Computed values

amorphous In-Ga-Zn oxide (In:Ga:Zn = 3:2:1), H atom (neighbours Zn at 1.85 Å (which has 4 O), In at 1.87 Å (4 O); nearest O at 2.51 and 2.54 Å) at interstitial H (charge -1; as H on metal; nearest metals Zn at 1.8 Å, In at 1.9 Å, Ga at 2.6 Å, Ga at 3.0 Å and In at 3.0 Å); HSE06 on r²SCAN geometries (remark: such values missed their lab check, which had only other elements; a learned potential made the glass; usually not the lowest form at this charge); ²H C_Q 0.040 MHz; quadrupolar asymmetry parameter ηQ 0.34
Si DB with three O nearest neighbours near the interface of SiO₂/4H-SiC, polar faces, 4.6 Å into the amorphous SiO2 from interface 1, the Si face, (0001), of 4H-SiC against SiO2, total charge 0, reaction: Si-H + H2S → Si-SH + H2; HISS (remark: one path at one site in one model; an end point may not be fully relaxed; not checked against measurements); E(initial) w.r.t. isolated passivated site (q = 0) + gas-phase H₂S 0.40 eV; transition state (TS) energy with the non-interacting neutral passivated defect and H₂S gas molecule as the reference 2.65 eV
O vacancy near the interface of Hf₀.₅Zr₀.₅O₂ on SiO₂ on Si(001), 2.2 Å into the amorphous SiO2 from interface 4, the lower (001) face of Si against SiO2, at a site bonded to 2 Si, Fermi level at the VBM of Si, against O2 molecules; r2SCAN (remark: one site in one model; a nearby site is lower; a lower state of another sort isn't counted; not checked against measurements); defect formation energy in charge state +2 6.89 eV
non-centrosymmetric orthorhombic Pca21 Hf₀.₅Zr₀.₅O₂ with S on 1.56% of the anion positions, 0 GPa, Hf₁₆Zr₁₆O₆₃S quasirandom supercell, single configuration, single domain, 1-axis on the long axis, 3-axis on the polarization vector as defined from cubic fluorite; LDA (remark: not checked against measurements); piezoelectric modulus d33 -3.3 pm/V; piezoelectric modulus d31 -1.0 pm/V; piezoelectric modulus d32 -2.3 pm/V; piezoelectric modulus d15 -1.8 pm/V; piezoelectric modulus d24 8.6 pm/V; d33,f (clamped film, along c) -4.45 pm/V
reaction Ta((CH3)3CN)(N(CH3)2)3* → Ta(CH3C(CH2)(CH3)N)(N(CH3)2)3* + H* on N-terminated ε-TaN(10-11); optB88-vdW//rev-vdW-DF2 (remark: this method puts whole depositions too far uphill); ΔE of reaction with adsorbates at infinite separation -0.75 eV
thermal ALD of Ni2Al3 on Al-terminated Ni2Al3(10-11) from NiCl2, then Al(CH3CH(CH2)CH3)3, doses: 10 Pa for 2 s then 100 Pa for 10 s, with 5 s purges; a mean-field microkinetic model on r²SCAN+rVV10//rev-vdW-DF2 (worse than guessing on published processes) (remark: this model missed its lab check; growth may be false or begin too cold, as the functionals may put it too far downhill; growth from the precursor alone may be false; the cycles deposit an excess of the co-reactant's metal, off the film's composition, with solid Al4C3 favoured; the amount may depend on the film's assumed reach; the co-reactant alone keeps depositing its own metal; not yet steady); net growth per cycle (GPC) of Al at 300 °C 220000 atoms/nm²; net growth per cycle (GPC) of Ni at 300 °C 19 atoms/nm²
indium gallium oxide (amorphous, 2 In per 1 Ga), Ga atom (with a share of the trapped electrons; neighbours O at 1.85, 1.87 and 1.92 Å; nearest metal In at 2.68 Å; 1.71 Å from the defect) at an O vacancy (charge 0; the missing O was bonded to 2 In and 2 Ga; nearest metals In at 1.7 Å, Ga at 1.7 Å, In at 2.1 Å, Ga at 2.9 Å and Ga at 3.6 Å); r2SCAN (remark: a learned potential made the glass; includes a lasting rearrangement of the glass); increase in s-electron count within the atomic sphere relative to the same atom without the defect 0.06
2H-WSe2 in P63/mmc, Cl on Se's site next to a vacancy of Se, 2H polytype, at the measured lattice, charge 0, C1 symmetry, local vibrational mode: the only one; r2SCAN (remark: may lie within the host's longitudinal optical band); wave number within the harmonic approximation 319 1/cm
amorphous In-Ga-Zn-O (In:Ga:Zn = 5:1:6), O atom (bonded to 1 In and 3 Zn at 1.99 to 2.17 Å), melt-quench model no. 6, without defects; HSE06 on r²SCAN geometries (remark: such values missed their lab check; a learned potential made the glass); electric quadrupole coupling constant C_Q of the O-17 nucleus -5.37 MHz
α-Al2O3 in R-3c, C on O's site next to La on Al's site, charge 0, atom: O with 1 C at 1.71 Å and 4 Al at 1.83 to 2.20 Å, 1.7 Å from the defect; r²SCAN ΔSCF (remark: such values missed their lab check); O 1s core-electron binding energy shift (ΔCEBE) relative to the pristine lattice 0.33 eV; initial-state term of ΔEB(O 1s) (defective minus perfect crystal) 1.16 eV; screening contribution to the O 1s binding-energy shift with respect to the pristine crystal -0.83 eV
pristine (010) surface of β-Ga₂O₃, ordered monolayer of the thiol C6H6S (R-SH → RS* + H*, R = phenyl, H* on a surface anion), coverage 1.46 molecules nm⁻², 1 per surface cell; optB88-vdW on rev-vdW-DF2 geometries (remark: not checked against measurements; the uncoated surface has a lower, rebuilt form); ΔE_rxn per molecule (vs uncoated surface + gas, negative if favourable) -3.00 eV
rock salt Al0.75Sc0.25N with As on 8.33% of the anion sites, fully relaxed Al₃₆Sc₁₂N₄₄As₄ supercell, one special quasi-random structure; LDA (remark: the same calculation in r2SCAN+rVV10 missed its lab check); energy above the wurtzite phase 210.9 meV per formula unit